trigonal InGa₅P₅Sb in P3m1, (0001)-plane biaxial strain: +2.4% by GFN1-xTB (tight binding) => mean atomic volume 24.6 Å3/atom
cubic Cs2NaAlF6 in Fm-3m, +1% biaxial strain in the (001) plane by HSE06 (remark: without LO-TO splitting) => ω_max(Γ) 522 cm⁻¹
MgO2 in Pa-3 by HISS (remark: without LO-TO splitting) => ω_max(Γ) 1050 cm⁻¹
trigonal Sc₂AgGa₃ in P3m1 by r²SCAN+rVV10 => near-Fermi-level density of states (DOS, window half-width ≈ 0.2 eV) 0.249 states/eV per atom
HfO2 in Pca21, -0.5% uniaxial strain along [100] by HSE06 => computed Eg^dir 6.341 eV; vs measured: unstrained HfO2 (phase not stated): smallest direct gap 5.9 eV
trigonal RbK₃Na₂As₂ in P3m1 by LDA => computed band gap Eg 0.25 eV
orthorhombic Cu₂HgZrSe₂Te₂ in Fmm2, (100)-plane biaxial strain: -1% by PET-OMat-S (machine-learned potential) => energy relative to the unstrained structure 1.287 meV per atom, average of the two in-plane principal stresses (tension taken as positive) -0.721 GPa
Mn4S3Se in Cm by PBEsol (remark: not the ground state) => net spin moment 2.35 μB/atom